Computed values

| Crystal | Space group | Case | Theory | Remark | Result | lab value |
|---|---|---|---|---|---|---|
| MgAgInSe2S | P1 | P1 atomic arrangement with 56% mixed pairs | MACE-MPA-0 (machine-learned potential) | - | atomic volume 27.2 A^3/atom | - |
| MnBiO3 | Pm-3m | - | SCAN+rVV10 | - | N(E) within ~0.2 eV of EF 0.204 states/eV per atom; spin polarization ratio near the Fermi energy 19.55 %; maximum local spin moment 3.570 μ_B | MnBiO3 (monoclinic perovskite, C2): ordered moment 3.2 μB (for Mn, 20 K, neutron powder diffraction) |
| AlB2-type VB2 | P6/mmm | ε_biax = -1.6% in the (0001) plane | PBEsol | without LO-TO splitting | highest Γ-point phonon frequency 1006 cm-1 | - |
| HfZr2Ag | P4/mmm | ε_biax = +1% in the (110) plane | OFR2 | - | N(E) within ~0.2 eV of EF 0.807 states/eV per atom; ⟨vF⟩ 2.701 10⁵ m/s; E_strained − E_unstrained 1.543 meV atom⁻¹; mean in-plane stress σ∥ (positive = tensile) 1.277 GPa | - |
| NpRu2Si2 | I4/mmm | - | LDA | - | total magnetic moment per atom 0.68 μB/atom | - |
| Nb2Ga3 | Cmcm | - | SevenNet-0 (machine-learned potential) | - | lowest zone-center optical phonon frequency (negative if imaginary) -41.07 cm-1 | - |
| Ta3NbMo2 | I4/mmm | ε_biax = +1% in the (001) plane | r2SCAN | - | calculated VBM–CBM gap 0.00 eV | - |
| BeGa2Te4 | I-4 | ε_biax = -1% in the (001) plane | HSE06 | - | calculated VBM–CBM gap 1.56 eV | - |
| Cu4LiAl | C2/m | - | PBEsol | - | atomic volume 11.9 A^3/atom | - |
| YGaAl2N4 | C2/m | - | HSE06 | - | calculated VBM–CBM gap 3.05 eV | - |
| Au3Ag4 | Immm | uniaxial [100] strain of +2.25% | r2SCAN | - | maximum first-shell bond length around silver 2.969 Å; average lateral strain -0.845 % | - |
| ilmenite-type ZnTiO3 | - | ε = +1% along [0001], all other strain components zero | r2SCAN | - | calculated min. direct gap 3.474 eV | unstrained ZnTiO3 (R-3): band gap 3.1 eV |
| Co2IrPd | P21/m | - | PET-OMat-S (machine-learned potential) | - | lowest zone-center optical phonon frequency (negative if imaginary) 59.72 cm-1 | - |
| FeRhNi2 | P4/mmm | - | r2SCAN | - | bulk modulus K 218 GPa | - |
| BaNpO3 | Pm-3m | - | PBEsol | - | GH 56.12 GPa; VRH-averaged elastic modulus E 147.3 GPa; single-crystal elastic constant C11 239.8 GPa; single-crystal elastic constant C12 76.26 GPa; single-crystal elastic constant C44 43.43 GPa; Poisson's ratio from the Hill-averaged bulk and shear moduli 0.312 | - |
| MgCdO2 | Pmmn | - | HSE06 | - | calculated min. direct gap 3.102 eV | - |
| Mg2CdZnTe4 | I-42m | - | PBEsol+D3 | - | effective mass of electrons 0.13 m_0 | - |
| FeNi7B4 | Cmm2 | +3% shear, axes [001] and [010] | HSE06 | doubtful | E_strained − E_unstrained 2.613 meV atom⁻¹; shearing stress (τ) 3.173 GPa | - |
| La4Pd5In | P4/mmm | - | PBEsol | without LO-TO splitting | highest Γ-point phonon frequency 144 cm-1 | - |
| RaAgSCl | P4/nmm | - | rSCAN | - | formation enthalpy -1.59 eV atom⁻¹ | - |
| CaInSn4 | Immm | - | r2SCAN | - | reflectivity at 589 nm 72.88 %; n(589 nm) 2.317; 589 nm extinction coefficient 4.813; n(193 nm) 0.491; 193 nm extinction coefficient 2.083 | - |
| In | Im-3m | - | HSE06 | - | N(E) within ~0.2 eV of EF 0.416 states/eV per atom; ⟨vF⟩ 16.96 10⁵ m/s | - |
| Rh2Ni3 | Immm | biaxially strained by +1.5% in the (001) plane, cell otherwise fixed | PBEsol | - | average distance from each atom to its closest neighbor 2.536 Å; minimum distance from Ni to its nearest neighbors 2.527 Å; maximum first-shell bond length around nickel 2.640 Å | - |
| SnPtS2Te2 | Imm2 | +2% uniaxial strain along [010] | mBEEF | - | N(E) within ~0.4 eV of EF 0.179 states/eV per atom | - |
| Na2Ta2Se3S | P3m1 | ε_biax = -1% in the (0001) plane | MGGAC | - | calculated VBM–CBM gap 0.84 eV | - |
| La2CoO4 | Cmce | spins ferromagnetic | PBEsol | - | lattice parameter a 5.300 Å; cell length b 12.66 Å; lattice parameter c 5.393 Å; crystal density 7.358 g/cc; average distance from each atom to its closest neighbor 2.130 Å | La2CoO4 (distorted K2NiF4 type, Cmce): a = 3.896, c = 12.66 Å (pseudo-tetragonal cell, on the paper's own axes) |
| tetragonal SrSnO3 | I4/mcm | pressure: 6 GPa | HSE06 | - | onset of the high-absorption region (α ≥ 10/μm) 5.635 eV; reflectivity at 589 nm 9.226 %; n(589 nm) 1.873; 589 nm extinction coefficient 0.000; n(193 nm) 2.092; 193 nm extinction coefficient 0.216 | - |
| TeOBr4 | I4/m | - | r2SCAN+rVV10 | - | crystal density 4.785 g/cc; average distance from each atom to its closest neighbor 2.341 Å; lattice parameter a 9.106 Å; lattice parameter c 3.877 Å; average nearest-neighbor distance at the 2-coordinate Te site 1.939 Å | - |
| LiBa2Fe2N3 | C2/c | - | r2SCAN | - | atomic volume 17.2 A^3/atom | - |
| Ti3Pt2NiSi3 | Imm2 | - | TASK | - | effective mass of electrons 1.50 m_0 | - |
| CH6BF4N3 | R3m | - | HSE06+BSE | - | lowest direct exciton binding energy 2.097 eV; EX (lowest bright state) 5.391 eV; index of refraction at 589 nm (excitons included) 1.544 | - |
| Sn2TeSe6 | P-31m | - | rev-vdW-DF2 | - | formation enthalpy -0.23 eV atom⁻¹ | - |